DFT results

With DFT (PBEsol), we obtain for KCs3I4 (Cmmm) a minimum optical phonon frequency ω_min at the Γ point (imaginary modes negative) of 20.56 cm-1.